First-principles data

Within PBE, a nanosheet of InS is found to have a direction-averaged hole mass m_h (harmonic mean) of 0.572 m_e and a mean 2D Young's modulus of 26.64 N/m. rhombohedral SnTe was studied in PET-OMat-S (machine-learned potential), where its bulk modulus B_0 equals 26 GPa. In experiments on SnTe (cubic, Fm-3m), the bulk modulus is 44.7 GPa (single crystal, 150 K, from single-crystal elastic constants). GaAl2BN4 (P1) was studied in PBE (remark: doubtful: the cells may differ in a second way, such as a distortion that only some of them made, so their differences needn't come from the stated change), where its direction-averaged hole mass m_h (harmonic mean) equals 2.130 m_e and its ΔE vs. Pm order equals -29.06 meV per atom. AgFeTiO4 (Imma) was studied in r2SCAN, where its maximum spin magnetic moment on a single atom equals 4.060 Bohr magnetons. Within GW (G₀W₀@PBE), GaAlSb2 (R3m) is found to have a theoretical direct gap E_g,dir of 0.635 eV. TiPtS4 (P2/m) was studied in PBE+D3(BJ), where its volume per atom equals 18.2 A^3/atom. Within PET-OMat-S (machine-learned potential), AlB2N3 (Cmc21) ([010], [001] shear strain component = +2.4%) is found to have a strain energy per atom of 3.202 meV per atom and a shear component of the stress tensor of 5.792 GPa. Within PBEsol, BaPbZr2O6 (P4/mmm) ([110] axis strained uniaxially by -3%) is found to have a unit-cell parameter a of 4.133 Å, a cell length c of 8.372 Å, a density ρ of 7.240 g/cm^3, an average distance from each atom to its closest neighbor of 2.230 Å, a shortest Pb–X distance (X in the first shell) of 2.859 Å and a longest center-to-vertex distance in the Pb coordination polyhedron of 2.985 Å.